At the PBEsol level, substitutional Hf on the Zr site (HfZr) in intermetallic Zr2Rh2Ag (space group P4/mbm) (substituted fraction x = 1/12) shows a density of states within about 0.4 eV of the Fermi level of 0.693 states/eV per atom.